Simulation summary

Calculations on gaseous CrCpF (name: (cyclopentadienyl)fluorochromium) with ωB97X-D3(BJ) yield a Cr partial atomic charge (Hirshfeld) of 0.58 e, a Hirshfeld fragment charge of Cp of -0.18 e, a F partial atomic charge (Hirshfeld) of -0.39 e, a Hirshfeld spin population on the Cr atom of 3.72, a Hirshfeld ρ_spin(Cp) of 0.20 and a Hirshfeld spin population on the F atom of 0.08. With ωB97X-D3(BJ), we obtain for gaseous Cr(CO)4(PF3)⁺ (doublet, cation of: tetracarbonyl(trifluorophosphine)chromium) (remark: a ground state's spin is unsure) a Cr partial atomic charge (Hirshfeld) of 0.35 e, a least positive Hirshfeld partial charge among the CO ligands of 0.10 e, a maximum Hirshfeld ligand charge q_max(CO) of 0.12 e, a Hirshfeld charge of the trifluorophosphine ligand of 0.21 e, a Hirshfeld spin population on the Cr atom of 0.91 and a minimum Hirshfeld spin population of an individual coordinated CO of 0.01.